First-principles data

Task: estimate the RPBE result for the (11-20) Ti2NBr surface (space group P-6m2, no. 187) (film 9.3 angstroms in thickness).
Answer: electronic density of states near the Fermi level (within about 0.2 eV) 0.801 states/eV per atom

Task: estimate the vdW-DF2 result for ordered Ge0.5Si1.5C3 (space group Cm, no. 8) (remark: doubtful: it includes the strain energy of another functional's geometry).
Answer: E_form 0.68 eV per atom

Task: estimate the DFT-LDA result for the (1 0 0) rutile MoO2 surface (space group P42/mnm, no. 136) (film 9.3 angstroms in thickness).
Answer: electronic density of states near the Fermi level (within about 0.2 eV) 0.708 states/eV per atom, spin polarisation in the vicinity of the Fermi level 6.68 % and largest local spin magnetic moment μ_spin 0.779 μ_B

Q: What does r²SCAN give for P_{Si} in C40 CrSi2 (substituted fraction x = 1/18)?
A: The total magnetic moment per cell is 1.001 μ_B and the largest local spin magnetic moment μ_spin is 0.640 μ_B.

Q: What does r²SCAN give for a neutral Mn vacancy in NaMnO2 (space group P2/c) (32-atom cell)?
A: The calculated largest gap near EF is 0.299 eV and the calculated energy gap between occupied and unoccupied states is 0.000 eV.

Task: estimate the GGA-PBEsol result for the (0 1 0) ScIn2Cu3O6 surface (space group C2/m, no. 12) (film 9.8 angstroms in thickness).
Answer: electron affinity χ 3.75 eV

Q: What does r2SCAN+D4 give for a nanosheet of ordered In0.5Ga0.5Se (space group P63mc, no. 186) (2-layer stack)?
A: The cleavage energy is 0.22 J/m².

Task: estimate the MACE-MPA-0 (machine-learned potential) result for GaAlNP (space group Pmm2, no. 25).
Answer: E_form -0.54 eV per atom

Q: What does GGA-PBE give for the (0 1 0) TiNbSi4 surface (space group Amm2, no. 38) (film 3.5 angstroms in thickness)?
A: The electronic density of states near the Fermi level (within about 0.2 eV) is 0.937 states/eV per atom.

Q: What does PBE+D3(BJ) give for Cl substituting for S in 2H-TaS2 (space group P63/mmc) (25% Cl)?
A: The cell length a is 3.280 Å, the lattice constant c is 11.97 Å, the average of the 3 shortest interatomic distances from the doping site is 2.525 Å and the volume change per atom is 0.720 %.

Q: What does PET-OMat-S (machine-learned potential) give for the (1 1 0) CrCo2Al surface (space group Fm-3m, no. 225) (film 8.0 angstroms in thickness)?
A: The surface energy γ is 2.29 J/m².

Q: What does GGA-PBEsol give for YGaO3 (space group C2/m)?
A: The calculated energy band gap is 2.87 eV.

Q: What does optB88-vdW give for the (11-20) NaYS2 surface (space group R-3m, no. 166) (film 8.0 angstroms in thickness)?
A: The VBM depth below vacuum is 5.29 eV.

Q: What does GGA-PBE give for Zn_{Al} (site 2 of 4) in Al7P3As4 (space group C2, no. 5) (substituted fraction x = 1/14)?
A: The calculated largest gap near EF is 1.437 eV and the calculated energy gap between occupied and unoccupied states is 0.000 eV.

Q: What does r²SCAN give for the (11-20) CuPt-type In0.5Ga0.5As surface (film 12.5 angstroms in thickness)?
A: The surface energy γ is 0.58 J/m².

Q: What does DFT-LDA give for a nanosheet of ordered SnS0.5Se0.5 (space group Amm2, no. 38) (1L nanosheet)?
A: The calculated minimum direct band gap is 0.916 eV.

Task: estimate the PET-OMat-S (machine-learned potential) result for CsTiBr3 (space group P63/mmc, no. 194).
Answer: E_form -1.54 eV per atom

Task: estimate the GGA-PBEsol result for the (1 1 0) CoCuAl surface (space group F-43m, no. 216) (film 7.7 angstroms in thickness).
Answer: workfunction 4.45 eV

Task: estimate the SevenNet-0 (machine-learned potential) result for Cl_{O} in cubic perovskite BaSnO3 (substituted fraction x = 1/24) (remark: doubtful).
Answer: substitutional energy 2.59 eV

Task: estimate the GGA-PBE result for Ti2Zn3Rh3 (space group Fmmm, no. 69) (remark: doubtful: it includes the strain energy of another functional's geometry).
Answer: mixing energy relative to TiRh3 and TiZn3 in the Pm-3m structure -104.0 meV per atom

Task: estimate the AM05 result for HfWN2 (space group P-6m2).
Answer: electronic density of states near the Fermi level (within about 0.4 eV) 0.388 states/eV per atom

Experiment gives Au (Fm-3m) a mean surface energy of 1.41 J/m² (near melting point).
Task: estimate the EAM (force field) result for the (1 1 0) Au surface (space group Im-3m, no. 229) (film 6.9 angstroms in thickness).
Answer: surface energy γ 0.81 J/m²

Q: What does GGA-PBE give for PtCu2Al2 (space group C2/m, no. 12)?
A: The V/N is 13.7 Å³ per atom.

Q: What does B3LYP give for ordered AlIn0.5Ga0.5O3 (space group R3, no. 146)?
A: The calculated energy band gap is 5.20 eV.